First-principles data

1. germanium (Fd$\bar{3}$m, No. 227), Ge-site Mn at a perfect (undissociated) screw dislocation, Burgers vector 1/2⟨110⟩, line along ⟨110⟩, core structure: glide set, reconstructed with a double period, one defect per 16.1 Å of line: r2SCAN meta-GGA distance from Mn to its nearest atom (in the bulk, charge -2) 2.44 Å, Löwdin charge of Mn (in the bulk, charge -2) 1.01 e, Hirshfeld moment of Mn (in the bulk, charge -2) 4.19 μB
2. one excess Mn atom in hydrogenated a-SiN at 20 at.% H, q = +3, average of the lowest-energy sites of the cells: r2SCAN meta-GGA (remark: this method missed its lab check; the glass is a bond-switching model; the guest binds to a flaw of the glass in some cells) distance from Mn to its nearest atom 1.86 Å